Crystal	Space group	System	Theory	Remark	Energy of substitution [eV]
GaAl4BP6	P1	Pb substituting for Al (site 2 of 4), 1 in 8	WC	doubtful: it includes the strain energy of another functional's geometry	2.28
Pd2Ir7La3	C2/m, no. 12	point defect Ag_{Ir} (6-fold site), 1-in-21 replacement	HSE06 hybrid DFT	-	0.85
211 MAX phase AlNb2C	-	point defect Fe_{Nb}, 1-in-16 replacement	DFT (PBEsol)	-	1.92
B20 RuSi	-	point defect Te_{Ru}, 1-in-16 replacement	MACE-MPA-0 (machine-learned potential)	-	4.58
Al2CuTi3	P2/m, no. 10	point defect Co_{Cu}, 1-in-4 replacement	DFT-LDA	doubtful: it includes the strain energy of another functional's geometry	-0.17
delafossite AlCuO2	R-3m, no. 166	point defect In_{Cu}, 1-in-7 replacement	r2SCAN meta-GGA	-	0.93
PtCoY2C	P4/mmm, no. 123	point defect Cu_{Co}, 1-in-6 replacement	DFT (PBEsol)	-	0.81
W10GeSi5	C2, no. 5	point defect Cu_{Si} (next to 2 Ge and 8 W), 1-in-10 replacement	DFT (PBEsol)	-	0.16
TaW3S2Se6	P3m1	N substituting for S (site 2 of 2), 1 in 6	rMS-RPBEl	doubtful: it includes the strain energy of another functional's geometry	1.84
Sc4AsSe3	I4/mmm, no. 139	point defect P_{As}, 1-in-4 replacement	HSE06 hybrid DFT	doubtful: it includes the strain energy of another functional's geometry	-0.36
AlB2-type TiB2	P6/mmm, no. 191	point defect Ge_{Ti}, 1-in-8 replacement	DFT-LDA	doubtful: it includes the strain energy of another functional's geometry	7.24
δ-Ni2Al3	-	point defect Mn_{Al} (6-fold site), 1-in-18 replacement	r2SCAN meta-GGA	-	1.23
Mg3Ga	Pmmn	Hg substituting for Ga, 1 in 8	HSE06 hybrid DFT	-	-0.39
Ti3Hf3C2N4	P3m1, no. 156	point defect Zr_{Hf} (site 3 of 3), 1-in-12 replacement	HSE06 hybrid DFT	-	0.07
NbZr3HfN5	Cm, no. 8	point defect O_{N} (site 5 of 5), 1-in-15 replacement	DFT (PBEsol)	-	-1.40
Zn2ScGe	P4/mmm, no. 123	point defect In_{Ge}, 1-in-8 replacement	MACE-MPA-0 (machine-learned potential)	-	0.60